First-principles data

diamond cubic Si (space group Fd-3m), interstitial hydrogen, charge 0, spin 1/2, about D3d symmetry, nucleus: Si with 4 Si at 2.36 Å, 6.68 Å from the atom with the most spin, mean of 6 alike by PBEsol on HSE06 geometries (remark: this charge is never the stable one; probably depends on the cell's size) -> N↑ − N↓ in the atom's Voronoi cell 0.002 electrons